Crystal, System, Method, Remark, Result
amorphous InGaZnO4 generated with a cooling rate of 3 K/ps, "O atom (neighbours Ga at 1.88 Å (which has 4 O), Ga at 2.00 Å (5 O), In at 2.18 Å (5 O), In at 2.28 Å (5 O); 2.24 Å from the defect) at an O vacancy (charge 0; the missing O was bonded to 3 In; nearest metals In at 1.7 Å, In at 2.1 Å, In at 2.4 Å, Ga at 2.9 Å and Ga at 3.5 Å)", r²SCAN with a full core hole, such values missed their lab check; a learned potential made the glass, O K-edge NEXAFS onset shift referenced to the same atom without the defect -0.63 eV; shift in the center of gravity of the O K-edge absorption relative to the same atom without the defect -0.37 eV
polar o-Hf0.5Zr0.5O2 with 6.25% of the cations replaced by Er and 1.56% of the O sites left vacant as compensation, "(111) film, -2% biaxial strain, one Hf15Zr15Er2O63 SQS, lowest-barrier unconstrained switching path found, 32 f.u.", HSE06 on r²SCAN+rVV10 geometries, not checked against measurements, polarisation switching barrier 35.8 meV per formula unit
A-lanthana, Li_La, r²SCAN, this charge state isn't settled, QTAIM charge of the Li atom with the defect in the +1 charge state 0.90 e
"third transition state in the aqueous cleavage of the Sc-O bond of ScCl2(H2O)-OSc(OH)2(H2O) (a cluster model of Sc2O3) by H2O2, with the O-O bond of H2O2 kept intact", "3 further explicit waters, etchant at 1 mol/L, a path on which the metal first binds the new group; at this point: Sc-O forms, Sc-O breaks and H transfer", ωB97M-V/SMD//B3LYP-D4, -, "Sc(central)–O(leaving) Wiberg index 0.11; intrinsic atomic orbital (IAO) charge on the Sc center 1.17 e; net atomic charge of the leaving O from IAO population analysis -0.84 e; WBI(Sc–O, forming) 0.27"